Computed values

compound  space group  case  theory  remark  result
BaSi  Cmcm  Vac_Si^0, Si-rich limit  r2SCAN meta-GGA  -  ΔE_f 1.64 eV
NiCe2SiI2  P3m1  -  r²SCAN+rVV10  -  formation energy per atom -1.21 eV/atom
ZnS0.969O0.031  F-43m  random alloy  r2SCAN meta-GGA  -  mean atomic volume 19.3 Å^3/atom
L12 AlNi3  -  (1 0 0)-oriented surface, NiAl-terminated, with 2 Ni beneath  r2SCAN meta-GGA  -  electron work function 4.59 eV
BiPbNaO3  P21/m  -  r²SCAN+rVV10  -  electron affinity of the monolayer 1.91 eV; vertical distance between the top and bottom atoms of a layer 2.76 angstrom; basal spacing of the crystal 5.95 angstrom; min. interlayer contact length 3.72 angstrom
Cu3Y2Ca  P4/mmm  (1 0 3)-oriented surface, Cu-terminated, with CaY2Cu beneath  r2SCAN meta-GGA  -  surface relaxation Δz of the outer Cu atoms (relative to the slab center, outward positive) -0.33 angstrom
BeCd3Se4  P-43m  Vac_Be  HSE06 hybrid DFT  further charges may be stable  charge-state transition level (0/2+) referenced to the VBM 0.60 eV; charge-state transition level (0/2+) under the CBM 1.52 eV; charge-state transition level (2−/0) referenced to the VBM 0.74 eV; charge-state transition level (2−/0) under the CBM 1.39 eV
rutile TiO2  P42/mnm  Si_O  HSE06 hybrid DFT  -  zero-phonon line for hole capture in charge state +3 3.15 eV; reorganization energy for hole capture by the q = +3 defect 0.85 eV; ⟨ħω⟩ (h⁺ capture, initial q = +3) 85 meV; Huang–Rhys factor (lower bound) for hole capture in the +3 charge state 10.1; crossing-point barrier for nonradiative multiphonon hole capture by the center in charge state +3 1.56 eV; free-to-bound emission peak (radiative hole capture, initial q = +3) 2.30 eV
anti-Th3P4-type Y4Sb3  -  (1 0 0)-oriented surface, terminated by a half-occupied layer of Sb, with 2 Y beneath  r²SCAN+rVV10  -  surface energy γ 1.15 J m⁻²
zinc blende InP  -  Ge_P  r²SCAN+rVV10 with HSE06 band edges  further charges may be stable  N_unpaired (q = 0) 1; N_unpaired (q = -1) 0.00
Cu2Y2O5  Pnma  (0 0 1)-oriented surface, CuO2-terminated, with Y2CuO3 beneath, from the bulk band edges  r2SCAN meta-GGA  -  E_vac − E_VBM 4.74 eV
ThNBr  P4/nmm  H_i  DD-RSH-CAM  -  charge-state transition level (−/+) referenced to the VBM 2.83 eV; charge-state transition level (−/+) under the CBM 1.32 eV